Task: estimate the DFT-r2SCAN result for Pd2AuGa8 [C2/m].
Answer: real part ε1 of the complex permittivity for 633 nm light -15 and ε″(633 nm) 39

Task: estimate the DFT-r2SCAN result for SrCu3Sb2 [C2/m, #12].
Answer: real part ε1 of the complex permittivity for 633 nm light 8.2 and ε″(633 nm) 15

Task: estimate the DFT-r2SCAN result for TaCoRu [P6_3/mmc, #194].
Answer: real part ε1 of the complex permittivity for 633 nm light 13 and ε″(633 nm) 31

Task: estimate the DFT-r2SCAN result for Ca2Ni2Si [Fdd2, #43].
Answer: real part ε1 of the complex permittivity for 633 nm light -1.9 and ε″(633 nm) 14

Q: What does DFT-r2SCAN give for Nb4GeB2P [P-6m2]?
A: The real part ε1 of the complex permittivity for 633 nm light is 7.3 and the ε″(633 nm) is 23.

Q: What does DFT-r2SCAN give for La4Rh7Sb6 [Im-3m]?
A: The real part ε1 of the complex permittivity for 633 nm light is 0.56 and the ε″(633 nm) is 15.

Task: estimate the DFT-r2SCAN result for Tl3Pb4 [I4/mmm, #139].
Answer: real part ε1 of the complex permittivity for 633 nm light -15 and ε″(633 nm) 28

Q: What does DFT-r2SCAN give for Y3Cu3Si [C2/m, #12]?
A: The real part ε1 of the complex permittivity for 633 nm light is -4.5 and the ε″(633 nm) is 14.

Q: What does DFT-r2SCAN give for Ti2V3Ru [P63/mmc]?
A: The real part ε1 of the complex permittivity for 633 nm light is -4.7 and the ε″(633 nm) is 26.

Task: estimate the DFT-r2SCAN result for MgZrRh [Pnma, #62].
Answer: real part ε1 of the complex permittivity for 633 nm light 0.05 and ε″(633 nm) 19

Task: estimate the DFT-r2SCAN result for Sc6CO3N2 [C2/m, #12].
Answer: real part ε1 of the complex permittivity for 633 nm light -0.07 and ε″(633 nm) 0.99

Q: What does DFT-r2SCAN give for Y2Rh5InGa2 [P4/mbm, #127]?
A: The real part ε1 of the complex permittivity for 633 nm light is -3.8 and the ε″(633 nm) is 20.

Q: What does DFT-r2SCAN give for SrRh2PdGa4 [R-3m, #166]?
A: The real part ε1 of the complex permittivity for 633 nm light is -6.7 and the ε″(633 nm) is 14.

Task: estimate the DFT-r2SCAN result for PdAs2 [Pnnm, #58].
Answer: real part ε1 of the complex permittivity for 633 nm light 6.0 and ε″(633 nm) 26

Q: What does DFT-r2SCAN give for Ca2IrBiN [P4/mmm, #123]?
A: The real part ε1 of the complex permittivity for 633 nm light is -4.0 and the ε″(633 nm) is 6.5.

Q: What does DFT-r2SCAN give for BaAg2SnGe [P4/nmm, #129]?
A: The real part ε1 of the complex permittivity for 633 nm light is -3.7 and the ε″(633 nm) is 7.8.

Q: What does DFT-r2SCAN give for AuTi2S4 [Fd-3m, #227]?
A: The real part ε1 of the complex permittivity for 633 nm light is 7.2 and the ε″(633 nm) is 11.

Q: What does r2SCAN+rVV10 give for Sr2C2I [P-1]?
A: The real part ε1 of the complex permittivity for 633 nm light is 2.0 and the ε″(633 nm) is 3.5.

Q: What does DFT-r2SCAN give for MgIn3Sn4 [P4/mmm, #123]?
A: The real part ε1 of the complex permittivity for 633 nm light is -38 and the ε″(633 nm) is 24.

Q: What does DFT-r2SCAN give for Sr2RhC2 [P-3m1]?
A: The real part ε1 of the complex permittivity for 633 nm light is 6.0 and the ε″(633 nm) is 7.4.

Q: What does DFT-r2SCAN give for ZrNiAs [P6_3/mmc, #194]?
A: The real part ε1 of the complex permittivity for 633 nm light is 5.9 and the ε″(633 nm) is 16.

Q: What does DFT-r2SCAN give for HoCuAs2 [P4/nmm, #129]?
A: The real part ε1 of the complex permittivity for 633 nm light is 2.4 and the ε″(633 nm) is 13.

Q: What does DFT-r2SCAN give for LaNi2Sn [Pmma, #51]?
A: The real part ε1 of the complex permittivity for 633 nm light is -0.33 and the ε″(633 nm) is 16.

Task: estimate the DFT-r2SCAN result for LaMgIr2Ga2 [P-3m1, #164].
Answer: real part ε1 of the complex permittivity for 633 nm light -0.54 and ε″(633 nm) 20

Q: What does DFT-r2SCAN give for ScCu3 [Pmmn, #59]?
A: The real part ε1 of the complex permittivity for 633 nm light is -1.6 and the ε″(633 nm) is 13.

Task: estimate the DFT-r2SCAN result for La2Ni4SnP3 [P-4m2, #115].
Answer: real part ε1 of the complex permittivity for 633 nm light 2.9 and ε″(633 nm) 15

Q: What does DFT-r2SCAN give for LaAl2 [Imma, #74]?
A: The real part ε1 of the complex permittivity for 633 nm light is 4.2 and the ε″(633 nm) is 26.

Q: What does DFT-r2SCAN give for NbMnFeGa [F-43m, #216]?
A: The real part ε1 of the complex permittivity for 633 nm light is 12 and the ε″(633 nm) is 20.

Q: What does DFT-r2SCAN give for Pd5Al6 [Immm, #71]?
A: The real part ε1 of the complex permittivity for 633 nm light is -10 and the ε″(633 nm) is 6.4.

Q: What does r2SCAN+rVV10 give for BaSr3Ni [I4mm, #107]?
A: The real part ε1 of the complex permittivity for 633 nm light is -6.1 and the ε″(633 nm) is 12.

Q: What does DFT-r2SCAN give for Co2RhSe6 [C2/m, #12]?
A: The real part ε1 of the complex permittivity for 633 nm light is 12 and the ε″(633 nm) is 25.

Q: What does DFT-r2SCAN give for SrAg6Ge2 [P4/mmm, #123]?
A: The real part ε1 of the complex permittivity for 633 nm light is -7.1 and the ε″(633 nm) is 15.